Calculated properties

- HfO2(-111) (monoclinic, hydroxylated, 2.3 terminal OH nm⁻² + 2.3 bridging OH nm⁻²), surface Hf atom (bonded to 6 O and H, and to C of the adsorbate; 1.8 Å below the adsorbate-free surface's top heavy atom) beside intact adsorbed BMe3, 0.76 nm⁻² coverage: PBEsol ΔSCF on r²SCAN+rVV10 geometries (remark: its lab check passed, but had no case like this; less sure for a transition metal in a compound) Hf 4f7/2 binding energy shift relative to the substrate peak 0.16 eV